Calculated properties

Co11TiY (No. 44); r²SCAN; electrons per atom (filled shells, Y 4d): 2.4; band centre from the Fermi level (filled shells, Y 4d): -2.81 eV; electrons per atom (filled shells, Ti 3d): 3.0; band centre from the Fermi level (filled shells, Ti 3d): -2.57 eV; electrons per atom (filled shells, Co 3d): 7.8; band centre from the Fermi level (filled shells, Co 3d): -2.86 eV
CoPSrZn (No. 129); r²SCAN+rVV10; electrons per atom (filled shells, Co 3d): 8.0; band centre from the Fermi level (filled shells, Co 3d): -2.33 eV; electrons per atom (filled shells, Zn 3d): 10; band centre from the Fermi level (filled shells, Zn 3d): -7.32 eV; electrons per atom (filled shells, P 3p): 4.1; band centre from the Fermi level (filled shells, P 3p): -4.38 eV